{"formula": "amorphous SiO2 on amorphous InGaZnO4", "case": "In atom (bonded to 4 O at 1.96 to 2.17 Å; 6.0 Å from the defect's centre; 0.3 Å into the amorphous SiO2 from the interface) at an O vacancy with added N (charge +3; spin moment 2 μB; 0.2 Å into the amorphous InGaZnO4 from the interface) in a stack", "xc": "HSE06", "remark": "one small model of the interface; includes a wider rearrangement of the stack; atoms move off their sites", "ground-state intrinsic atomic orbital charge q_IAO of In [e]": 1.35}